Calculated properties

## InGaZnO4 in the amorphous phase, In atom (neighbours O at 2.08, 2.09, 2.18, 2.21 and 2.23 Å; nearest metal Ga at 3.08 Å; 4.6 Å from the defect) at an O vacancy (charge +1; the missing O was bonded to 1 In, 1 Ga and 1 Zn; nearest metals Ga at 1.7 Å, Zn at 2.1 Å, In at 2.4 Å, Zn at 3.0 Å and Ga at 3.5 Å)
HSE06 on r2SCAN geometries results
remark: not checked against measurements; a learned potential made the glass; this method's Ga and In couplings were 30 to 70% too small in two measured radicals; the isotropic part lacks core polarization; this form is never the stable one in HSE06
a_iso(¹¹⁵In): 44.3 MHz
¹¹⁵In hyperfine coupling tensor principal component (smallest in magnitude): 42.3 MHz
¹¹⁵In hyperfine coupling tensor principal component (intermediate in magnitude): 42.6 MHz
principal ¹¹⁵In hyperfine coupling constant of greatest magnitude: 47.9 MHz

## alpha-quartz silica, defect pair of B incorporated on the Si sublattice and an interstitial Cu atom, charge -1, spin 1/2, about C2 symmetry, nucleus: O with 1 B at 1.51 Å, 1 Si at 1.61 Å and 1 Cu at 2.07 Å, 2.07 Å from the atom with the most spin, mean of 2 alike
hybrid DFT (HSE06) results
remark: this charge is never the stable one
isotropic ¹⁷O hyperfine constant A_iso: -11.8 MHz
¹⁷O axial hyperfine parameter b with A∥ = a + 2b: -2.16 MHz
quadrupolar coupling constant χ of oxygen-17: -5.72 MHz
EFG asymmetry parameter η: 0.70
atomic spin population (Voronoi partitioning): 0.014 electrons
integrated s spin density inside the atomic PAW sphere: 0.001 electrons